We ran r²SCAN on KBe4P3 (space group P4/mmm) and found that its n-type DOS effective mass is 0.45 mₑ, its effective density of states in the conduction band at 300 K is 7.5e+18 cm⁻³, its energy difference between the first and second conduction bands is 1.31 eV, its mh is 0.42 mₑ, its density of states effective mass of holes is 2.3 mₑ and its 300 K effective density of valence-band states NV is 8.7e+19 cm⁻³.